Task: estimate the PBE+D3(BJ) result for HfSnPtSe6 (P3m1).
Answer: unit-cell parameter a 3.768 angstrom and c-axis lattice parameter 17.02 angstrom

Q: What does optB88-vdW give for the (100) surface of WP2 (C2/m) (14.9 Å film)?
A: The density of states within about 0.2 eV of the Fermi energy is 0.447 states/eV per atom.

Q: What does DFT (PBEsol) give for MgCd4Se5 (I-4m2, No. 119)?
A: The average volume per atom is 27.8 Å^3/atom.

Task: estimate the PET-OMAD-S (machine-learned potential) result for an ultrathin sheet of ReWS4.
Answer: maximum phonon frequency at Γ (simulation cell) 392.8 cm-1